Computed values

Calculations on the reaction In-O + H2O → In-OH + H-O of one molecule with one In-O bond in a-InGaZnO4 (single representative site, r(In–O) = 2.19 Å, 6 O on the attacked In, 4 In on the leaving O, angles to the bond 108°/112°/139°) with r2SCAN+rVV10 (remark: not checked against measurements; a learned potential made the glass; other bonds change too; the search is unsure in glasses with a metal) yield an E(pre-reaction complex) − E(empty glass) − E(free molecule) of 0.15 eV.
With HSE06, we obtain for the B-H pair (B_Mg–H_i) in cubic MgO (magnesium oxide) in Fm-3m (most favourable atomic arrangement for each defect charge) (remark: not checked against measurements) a minimum principal component of the elastic dipole tensor, charge state +2, Fermi level at the valence band maximum (positive for expansion) of 2.1 eV, an intermediate principal double-force moment of the defect (elastic dipole, positive = expansive), charge +2, Fermi level at the top of the valence band of 6.0 eV and a P_max(q = +2, EF = E_VBM), largest eigenvalue of the elastic dipole tensor (positive = expansion) of 14.0 eV.
Calculations on the first intermediate in the aqueous cleavage of the Sb-O bond of Sb(OH)2-OSb(OH)2 (a cluster model of the native oxide of a III-V compound of Sb) by acid hydrolysis with H3O⁺ (3 further explicit waters, etchant at 1 mol/L, associative path; at this point: adduct) with B3LYP-D4/C-PCM yield a distance between the central Sb and the leaving O of 2.012 Å.
Calculations on N_O in amorphous In-Zn oxide (In:Zn = 1:3) (O site originally coordinated by three Zn at 1.95, 2.00 and 2.03 Å and one In at 2.05 Å) with r2SCAN (remark: a learned potential made the glass; not checked against measurements, and a related check on crystals missed; one site in one model) yield a reaction energy for filling the oxygen vacancy with ½N2 (charge state 0 → -1, Fermi level at the CBM, negative if favorable) of 0.75 eV and a reaction energy for filling the oxygen vacancy with ½N2 (charge state +2 → -1, Fermi level at the CBM, negative if favorable) of 0.76 eV.